Simulation summary

crystal  space group  functional  remark  result
SrGaAlSe4  P4/nbm, no. 125  r2SCAN  without LO-TO splitting  highest Γ-point phonon frequency 404 cm⁻¹
Pb6SSe5  C2/m, no. 12  PBEsol  -  bulk modulus B_0 54 GPa